DFT results

tetragonal B2C3Ni2Th3 in I4/mmm
functional: r²SCAN
abs(CQ) for B: 1.37 MHz
B NQR frequency ν_NQR (highest line): 0.684 MHz

orthorhombic AlScSr2Te5 in Cmc21
functional: r2SCAN+rVV10
abs(CQ) for Al: 4.39 MHz
Al NQR frequency ν_NQR (highest line): 1.23 MHz

orthorhombic BBeMoW in Amm2
functional: r²SCAN
abs(CQ) for B: 0.087 MHz
B NQR frequency ν_NQR (highest line): 0.046 MHz

monoclinic Co2GeSe12Ta4 in C2/m
functional: r2SCAN+rVV10
abs(CQ) for Ge: 12.3 MHz
Ge NQR frequency ν_NQR (highest line): 1.98 MHz

tetragonal NbRh6V in P4/mmm
functional: r²SCAN
abs(CQ) for V: 0.203 MHz
V NQR frequency ν_NQR (highest line): 0.043 MHz

monoclinic AlLa8Zn2 in C2/m
functional: r²SCAN
abs(CQ) for Al: 1.92 MHz
Al NQR frequency ν_NQR (highest line): 0.575 MHz

monoclinic AgCl3KNa in P21/m
functional: r2SCAN+rVV10
abs(CQ) for Na: 1.05 MHz
Na NQR frequency ν_NQR (highest line): 0.574 MHz
electric field gradient (EFG) Vzz at silver nuclei: 5.07 ×10²¹ V/m²
Ag quadrupolar asymmetry parameter ηQ: 1

hexagonal GaMg2Pt in P63/mmc
functional: r²SCAN
abs(CQ) for Ga: 62.5 MHz
Ga NQR frequency ν_NQR (highest line): 31.3 MHz

hexagonal OPS3Tl3 in P63
functional: r2SCAN+rVV10
abs(CQ) for O: 5.05 MHz
O NQR frequency ν_NQR (highest line): 1.52 MHz
electric field gradient (EFG) Vzz at sulfur nuclei: 15.2 ×10²¹ V/m²
S quadrupolar asymmetry parameter ηQ: 0.14
abs(CQ) for S: 25.5 MHz
S NQR frequency ν_NQR (highest line): 12.8 MHz

monoclinic As2F8Zn in C2/c
functional: r2SCAN+rVV10
abs(CQ) for As: 183 MHz
As NQR frequency ν_NQR (highest line): 91.4 MHz

orthorhombic AuBZr in Cmcm
functional: r²SCAN
abs(CQ) for B: 0.570 MHz
B NQR frequency ν_NQR (highest line): 0.290 MHz

monoclinic B2Ca2CoO6 in C2/m
functional: r2SCAN+U
abs(CQ) for Co: 109 MHz
Co NQR frequency ν_NQR (highest line): 22.3 MHz
electric field gradient (EFG) Vzz at boron nuclei: 2.68 ×10²¹ V/m²
B quadrupolar asymmetry parameter ηQ: 0.07
abs(CQ) for B: 2.63 MHz
B NQR frequency ν_NQR (highest line): 1.32 MHz

cubic Al2Ca3Cu6 in Im-3m
functional: r²SCAN
abs(CQ) for Cu: 27.8 MHz
Cu NQR frequency ν_NQR (highest line): 13.9 MHz
electric field gradient (EFG) Vzz at aluminum nuclei: 2.70 ×10²¹ V/m²
Al quadrupolar asymmetry parameter ηQ: 0.00
abs(CQ) for Al: 9.58 MHz
Al NQR frequency ν_NQR (highest line): 2.87 MHz

monoclinic CCoSi2VY2 in Cm
functional: r²SCAN
abs(CQ) for Co: 14.4 MHz
Co NQR frequency ν_NQR (highest line): 2.77 MHz
electric field gradient (EFG) Vzz at carbon nuclei: -2.64 ×10²¹ V/m²
C quadrupolar asymmetry parameter ηQ: 0.38

Sc2NiSn6 in Cmmm
functional: r²SCAN
abs(CQ) for Ni: 6.03 MHz
Ni NQR frequency ν_NQR (highest line): 3.04 MHz

tetragonal F5Fr2OTlZr in I4mm
functional: r²SCAN
abs(CQ) for Zr: 50.7 MHz
Zr NQR frequency ν_NQR (highest line): 15.2 MHz
electric field gradient (EFG) Vzz at oxygen nuclei: -2.32 ×10²¹ V/m²
O quadrupolar asymmetry parameter ηQ: 0.00
abs(CQ) for O: 1.44 MHz
O NQR frequency ν_NQR (highest line): 0.431 MHz

trigonal Cl6VZr in P-31c
functional: r2SCAN+U+rVV10
abs(CQ) for V: 0.402 MHz
V NQR frequency ν_NQR (highest line): 0.086 MHz
electric field gradient (EFG) Vzz at chlorine nuclei: -6.27 ×10²¹ V/m²
Cl quadrupolar asymmetry parameter ηQ: 0.29
abs(CQ) for Cl: 12.4 MHz
Cl NQR frequency ν_NQR (highest line): 6.28 MHz

orthorhombic barium hypophosphite in Ccce
functional: r2SCAN+rVV10
abs(CQ) for H: 0.115 MHz
H NQR frequency ν_NQR (highest line): 0.087 MHz
electric field gradient (EFG) Vzz at phosphorus nuclei: -0.65 ×10²¹ V/m²
P quadrupolar asymmetry parameter ηQ: 0.20
electric field gradient (EFG) Vzz at oxygen nuclei: 7.76 ×10²¹ V/m²
O quadrupolar asymmetry parameter ηQ: 0.07

monoclinic Ca2MnRh2 in C2/c
functional: r²SCAN
abs(CQ) for Mn: 38.7 MHz
Mn NQR frequency ν_NQR (highest line): 11.1 MHz
electric field gradient (EFG) Vzz at rhodium nuclei: -6.12 ×10²¹ V/m²
Rh quadrupolar asymmetry parameter ηQ: 0.28

trigonal Cs2GdScSe4 in P-3m1
functional: r2SCAN+rVV10
abs(CQ) for Gd: 32.0 MHz
Gd NQR frequency ν_NQR (highest line): 16.0 MHz
electric field gradient (EFG) Vzz at scandium nuclei: 0.91 ×10²¹ V/m²
Sc quadrupolar asymmetry parameter ηQ: 0.00
abs(CQ) for Sc: 4.86 MHz
Sc NQR frequency ν_NQR (highest line): 1.04 MHz

rhombohedral C2K2O6Rb in R-3m
functional: r²SCAN
abs(CQ) for K: 1.60 MHz
K NQR frequency ν_NQR (highest line): 0.802 MHz
electric field gradient (EFG) Vzz at carbon nuclei: 3.08 ×10²¹ V/m²
C quadrupolar asymmetry parameter ηQ: 0.00
electric field gradient (EFG) Vzz at oxygen nuclei: 9.32 ×10²¹ V/m²
O quadrupolar asymmetry parameter ηQ: 0.25

monoclinic Ba3CuO9Ta2 in C2/m
functional: r2SCAN+U
abs(CQ) for Ta: 235 MHz
Ta NQR frequency ν_NQR (highest line): 48.5 MHz

tetragonal Ba2CaCr2O6 in I4/mmm
functional: r2SCAN+U
abs(CQ) for Ca: 1.04 MHz
Ca NQR frequency ν_NQR (highest line): 0.223 MHz
electric field gradient (EFG) Vzz at chromium nuclei: 6.77 ×10²¹ V/m²
Cr quadrupolar asymmetry parameter ηQ: 0.00
abs(CQ) for Cr: 24.6 MHz
Cr NQR frequency ν_NQR (highest line): 12.3 MHz

orthorhombic Rh4RuV in Cmmm
functional: r²SCAN
abs(CQ) for Ru: 32.9 MHz
Ru NQR frequency ν_NQR (highest line): 9.73 MHz